{"compound": "Fe6GeSi", "space_group": "P4/mmm", "system": "(001) slab, terminated by 2 Fe over FeSi and, on the other side, terminated by FeGe over 2 Fe", "method": "r²SCAN", "mean surface energy [J/m²]": 2.04, "mean tensile surface stress averaged over directions [N/m]": 3.5}
{"compound": "Tm2O3", "space_group": "Ia-3", "system": "(111) slab, terminated by 3 O over 3 O and 3 O, from the bulk band edges", "method": "r²SCAN", "remark": "4f levels left out", "electron affinity [eV]": 1.77}
{"compound": "CuSbS3", "space_group": "R-3", "system": "substitutional F on the S site, defect formation energy minimized over growth conditions", "method": "r2SCAN+rVV10 with HSE06 band edges", "remark": "further charges may be stable", "formation energy with Fermi level in mid gap [eV]": 0.72}
{"compound": "LaIr4B4", "space_group": "P42/n", "system": "(100) surface, ending in Ir over IrB", "method": "r²SCAN", "work function [eV]": 5.46}
{"compound": "TeO2", "space_group": "Fdd2", "system": "substitutional C on the O site", "method": "r2SCAN with HSE06 band edges", "zero phonon line (electron capture at charge +1) [eV]": 2.35, "relaxation energy (electron capture at charge +1) [eV]": 0.66, "mean phonon energy (electron capture at charge +1) [meV]": 56, "classical barrier to nonradiative capture (electron capture at charge +1) [eV]": 1.08, "emission peak if radiative (electron capture at charge +1) [eV]": 1.69, "emission width at 300 K (electron capture at charge +1) [eV]": 0.51}
{"compound": "InxAl1−xAs (x = 0.244)", "space_group": "F-43m", "system": "random substitutional alloy", "method": "r2SCAN+rVV10", "volume [Å³/atom]": 23.9}
{"compound": "CuxPd1−xRhO2 (x = 0.267)", "space_group": "R-3m", "system": "random substitutional alloy", "method": "r²SCAN", "formation energy [eV/atom]": -0.74}
{"compound": "2H-WS2", "space_group": "P6_3/mmc", "system": "substitutional Tm on the W site", "method": "HSE", "remark": "further charges may be stable; 4f levels left out", "transition level above valence band (0/-1) [eV]": 0.21, "transition level below conduction band (0/-1) [eV]": 1.45}
{"compound": "Fe3Co", "space_group": "I4/mmm", "system": "(001) slab, terminated by FeCo over 2 Fe", "method": "r²SCAN", "work function [eV]": 3.71}
{"compound": "ZnCr2SnO6", "space_group": "R3", "system": "(01-15) slab, terminated by O over Zn, from the bulk band edges", "method": "HSE", "electron affinity [eV]": 2.97}
{"compound": "Ba2CaC6O6N6", "space_group": "R-3", "system": "antisite Ba on the Ca sublattice", "method": "r2SCAN with HSE06 band edges", "unpaired electrons (charge +1)": 1, "unpaired electrons (charge 0)": 0.00}
{"compound": "wurtz-stannite Cu2MgSiS4", "system": "(010) slab, terminated by 2 S over 2 Cu", "method": "r²SCAN", "outer atoms move out from slab middle (S) [Å]": 0.07}
{"compound": "Sr2TmTaO6", "space_group": "P2_1/c", "system": "(010) slab, terminated by O over O and SrO", "method": "r²SCAN", "outer atoms move out from slab middle (O) [Å]": -0.36}
{"compound": "monoclinic HfO2", "system": "Hf-site vacancy adjacent to substitutional S on the O site", "method": "HSE", "remark": "S_O–v_Hf can rearrange into a lower defect; v_Hf(-4) may not be converged", "binding energy (positive if they attract) (S_O(0) + v_Hf(-4) → S_O–v_Hf(-4)) [eV]": 1.95}
{"compound": "K3Zn2F7", "space_group": "I4/mmm", "system": "antisite Zn on the K sublattice, crystallographic site 4e at (0, 0, 0.18), synthesis conditions most favoring the defect", "method": "r2SCAN with HSE06 band edges", "formation energy with Fermi level in mid gap [eV]": 1.01}
{"compound": "SrSnSiS4", "space_group": "P2_1/m", "system": "(001) slab, terminated by Sn over S", "method": "r²SCAN", "outer atoms move out from slab middle (Sn) [Å]": -0.48}